Computed values

[r2SCAN+rVV10] 6-atom aluminum cluster on oxygen-covered Ru(0001) (1/4 monolayer, hcp hollows, 2×2), lowest flat-lying form (remark: the slab's magnetism may be an artefact): shortest Al-Al distance within the cluster = 2.63 Å, shortest distance to a surface O atom = 1.81 Å, net Bader charge on the cluster = 6.34 e, net Hirshfeld spin moment on the cluster = 0.0 μB, adhesion energy against the free cluster frozen in this shape (positive if bound) = 14.97 eV
[DFT-HSE06] monoclinic IGZO in P2/m, no. 10, aluminum–vacancy defect pair (Al_{Zn}–V_{In}), Ga and Zn ordered in rows, charge -1, spin 1/2, on the In site with 6 O at a mean 2.19 Å, about Cs symmetry, nucleus: Ga with 5 O at 1.85 to 2.16 Å, 4.63 Å from the atom with the most spin, mean of 2 alike (remark: the isotropic part lacks core polarization): isotropic ⁶⁹Ga hyperfine coupling a = -2.86 MHz, axial ⁶⁹Ga hyperfine coupling b (A∥ = a + 2b) = 0.25 MHz
[ωB97X-D3(BJ)] an intermediate of the gas-phase ligand exchange Cu(Me-amd) + BH3 → CuH + BH2N(C(CH3)(NCH3))(CH3), singlet, with both the old and the new bonds; Me-amd: N,N'-dimethylacetamidinate: Cu-N distance (bond that the reaction breaks) = 1.95 Å, Cu-N Mayer bond order (bond that the reaction breaks) = 0.54, B-H distance (bond that the reaction breaks) = 1.28 Å, B-H Mayer bond order (bond that the reaction breaks) = 0.74, Cu-H distance (bond that the reaction forms) = 1.81 Å, Cu-H Mayer bond order (bond that the reaction forms) = 0.25
[r2SCAN with semicore states] amorphous Ga-Zn oxide (Ga:Zn = 1:5), Zn atom (bonded to 4 O at 1.93 to 2.04 Å), defect-free, quenched sample 1 (remark: such values missed their lab check; a learned potential made the glass): quadrupole coupling C_Q of ⁶⁷Zn = 20.6 MHz
[rev-vdW-DF2] Ni(cyclo[CCHCHCHCH])(CH2CHCH2) adsorbed on Ni(111): net Bader charge on the adsorbate = -0.37 e, work function change on adsorption (one adsorbate per 0.85 nm²) = -1.24 eV, highest harmonic wavenumber of the adsorbate = 3114 cm-1
[CCSD(T)//ωB97X-D3(BJ)] gas-phase dissociative ionization e⁻ + Zr(NMe2)(OH) → Zr(NMe2)⁺ (rearranged) + OH + 2 e⁻ (remark: not checked against measurements; a ground state's spin is unsure): thermochemical threshold energy at 0 K = 11.28 eV
[B2GP-PLYP-D3(BJ)//ωB97X-D3(BJ)] dissociative electron attachment to gas-phase SiH(NH₂)₂ yielding H⁻ and Si(NH₂)₂ (remark: not checked against measurements): thermochemical threshold energy at 0 K = 1.18 eV
[r2SCAN+rVV10] HfO₂:La (Pca2₁, 12.5% cation-site substitution, 3.12% of O sites vacant for charge balance), stress-free, one quasi-random Hf28La4O62 cell, single domain, axis 1 the long one and 3 along the polarization as counted from fluorite: clamped-ion piezoelectric constant e33 = 0.43 C/m², internal-strain part of the piezoelectric constant e33 = -0.76 C/m², clamped-ion elastic constant C33 = 428 GPa
[r2SCAN+rVV10] a-Si₃N₄ with an areal density of 4.3 per nm² for NH₂ and 4.3 per nm² for NH, reaction [C2H3O2]* + MoCl5 → Cl* + [C2H3O2]MoCl4 at a full inhibitor layer of acetic acid (bound by AcOH + NH2* → C2H3O2* + NH3; 4.3 per nm²), 1.16 nm² cell (remark: an unconfirmed saddle; one patch of a glass that a learned potential made; the slab has a lower form): reacting Mo-O distance at the transition state = 2.68 Å, reacting Cl-Si distance at the transition state = 3.32 Å, reacting Mo-Cl distance at the transition state = 2.31 Å, reacting O-Si distance at the transition state = 2.03 Å
[ωB97M-V//r2SCAN+rVV10] otherwise H-terminated 4H-SiC(000-1) with bilayer steps, reaction C2H2(g) → C2H2* (addition to dangling bonds; one C atom bonds to each site) at two neighbouring atoms of a step's edge (bare Si and bare Si), 2.62 nm² cell (remark: r2SCAN+rVV10 missed its lab check on barriers; a spin crossing wasn't calculated; a structure isn't fully relaxed; its electronic state is in doubt): activation barrier (from an intermediate) = 0.20 eV, transition-state energy (relative to the separated reactants) = -0.09 eV, reverse barrier = 4.32 eV, overall barrier (largest rise from any state to a later one) = 0.20 eV
[r2SCAN+rVV10] shorted ZrO₂ FeCAP (Pca21 phase, (001) orientation) with NiAl(110) on both sides, 8 cation planes thick, CsCl-type NiAl strained to fit the film, abrupt single-domain model, polarization counted from cubic fluorite, planes counted from the interface that the polarization points away from (remark: not checked against measurements; the electrode is strained by up to 7.8%; an electrode reconstructed): mean cation Bader charge in cation plane 7 = 2.67 e, mean cation Bader charge in cation plane 8 = 2.36 e
[r2SCAN+rVV10 on rev-vdW-DF2 geometries] pristine TiN(100), ordered monolayer of the phosphonic acid C18H39O3P (R-PO(OH)2 → RPO3* + H2, R = octadecyl), 4.48 molecules per nm², 2 per cell (remark: not checked against measurements; includes a rearrangement of the surface): reaction energy per molecule (from the uncoated surface and the gas, negative if favourable) = -4.39 eV
[transition-state theory on HSE06-D3(BJ)//r2SCAN+rVV10] a-WO₃ surface (4.1 OH nm⁻²) representing the native oxide of tungsten, reaction O-H* + Ru(tmm)(CO)3 → O-Ru(CO)3(tmm·H)* (Ru(tmm)(CO)3 = tricarbonyl(trimethylenemethane)ruthenium) at a full inhibitor layer of (dimethylamino)trimethylsilane (bound by SiMe3(NMe2) + H* → SiC3H9* + C2H7N; 2.7 per nm²), less one molecule per cell,, 1.46 nm² cell, gas at 10 Pa (remark: not checked against measurements; a higher saddle may lie on the way; no saddle was found; one patch of a glass that a learned potential made; the product can fall back, so it assumes a further step that takes 1 s; the products lie above the transition state; with estimated vibrations): log10 of the net rate per site in s⁻¹, ignoring competing reactions (150 °C) = -30.9, log10 of the net rate per site in s⁻¹, ignoring competing reactions (250 °C) = -27.7, log10 of the net rate per site in s⁻¹, ignoring competing reactions (350 °C) = -25.5
[r2SCAN on r2SCAN+rVV10 geometries] α-cristobalite SiO₂(101) with 4.9 Q³ silanols/nm², O atom (in a molecule with no bond to the surface; bonded to H and O; accepting an H bond from O, donating an H bond to O) of intact adsorbed H2O2, coverage 0.61 per nm² (remark: less sure, as electrons probably drifted into a level that the hole pulls down): Bader charge of O (with the core hole, counting its charge) = -0.39 e, adsorbate's gain of Bader electrons with the core hole (which overstates the charge transfer) = 0.23
[r2SCAN+rVV10] isolated slab with 8 metal-atom layers built from bulk P42/nmc ZrO₂ in the (112) orientation, indexed on a 3.6 × 3.6 × 5.2 Å cell, with 2 × (O replaced by 2 F) on each face per 37 Å² cell (remark: the same calculation in HSE06 missed its lab check; the k-mesh can miss a band edge): ionisation energy (from the bulk band edge, mean of both faces) = 9.45 eV
[rev-vdW-DF2] tricarbonyl(2,3-dimethylbutadiene)ruthenium adsorbed on bare RuO2(110), coverage 0.85 per nm², intact (remark: the same calculation in r2SCAN+rVV10 missed its lab check): adsorption energy (negative if bound) = -2.01 eV
[PBE0-D3(BJ)] gas-phase reaction GaMe2(NiPr2) → GaHMe2 + iPrN=CMe2 (remark: not checked against measurements): reaction enthalpy at 298 K = 116.6 kJ/mol, reaction entropy at 298 K and 1 bar = 194 J/(mol K)
[ωB97M-V//ωB97X-D3(BJ)] gas-phase dissociative ionization e⁻ + dmap → (CH3)2NCH2CHCH3 + O⁺ + 2 e⁻, parent molecule: 1-dimethylamino-2-propoxyl radical (remark: not checked against measurements; unsure, as CCSD(T) disagrees): thermochemical threshold energy at 0 K = 17.86 eV
[B2GP-PLYP-D3(BJ)//ωB97X-D3(BJ)] electron-induced loss of a singly charged hydrogen cation from gas-phase HOCH₂CH₂OH leaving neutral HOCH₂CH₂O and 2 free electrons, parent molecule: ethylene glycol (remark: this method's mean absolute error is over its lab check's limit): thermochemical threshold energy at 0 K = 17.95 eV
[rev-vdW-DF2//r2SCAN+rVV10] aminated monoclinic HfO2(001), with 3.8 bridging NH2 and 3.8 bridging OH per nm², etch step *Hf + *OH + HF(g) + HF(g) → *Hf-F + HF(g) + H2O(g) (HF turning OH into H2O, with a second HF as the proton's relay), 1.06 nm² cell (remark: not checked against measurements; other bonds change too; the surface is metastable, as it has a lower form): reaction energy (from the separated reactants to the separated products) = -0.28 eV, reaction energy (from the separated reactants to the adsorbed products, before desorption) = -1.97 eV, desorption energy of both gaseous products = 1.68 eV
[ωB97M-V//ωB97X-D3(BJ)] ligand-exchange pathway from IrCl(CO)₃ + Al(CH₃)₃ to Ir(CH₃)(CO)₃ + Al(CH₃)₂Cl in the gas phase (remark: not checked against measurements): reaction enthalpy at 298 K = -52.7 kJ/mol, Gibbs energy of reaction at 100 °C and 1 bar = -58.3 kJ/mol, Gibbs energy of reaction at 200 °C and 1 bar = -59.8 kJ/mol, Gibbs energy of reaction at 300 °C and 1 bar = -61.3 kJ/mol, Gibbs energy of reaction at 400 °C and 1 bar = -62.7 kJ/mol
[r2SCAN+rVV10] isolated slab with 8 metal-atom layers built from bulk P42/nmc Hf₀.₅Zr₀.₅O₂ in the (112) orientation, indexed on a 3.6 × 3.6 × 5.2 Å cell, Hf and Zr in alternate planes, with 5 H2O taken up on each face per 37 Å² cell (remark: not checked against measurements): energy of the crystal that it was cut from relative to the bulk monoclinic (P21/c) phase = 94.9 meV per cation
[ωB97M-V//ωB97X-D3(BJ)] the gas-phase dissociative ionization e⁻ + AlMe(OSiMe3) → Al(OSiMe3)⁺ + CH3 + 2 e⁻ (remark: not checked against measurements): thermochemical threshold energy at 0 K = 9.89 eV
[RPBE ΔSCF on r2SCAN+rVV10 geometries] pristine (001) facet of C54-type TiSi₂, surface Ti atom (bonded to 7 Si, and to O and N of the adsorbate; 0.1 Å above the adsorbate-free surface's top heavy atom) beside intact adsorbed N2O, coverage 0.64 per nm² (remark: its lab check passed, but had no case like this; the thin slab distorts; the surface is metastable, as it has a lower form; at best metastable, as a reacted form is lower): core-level Ti 2p3/2 binding-energy shift (relative to the substrate's own line) = 0.72 eV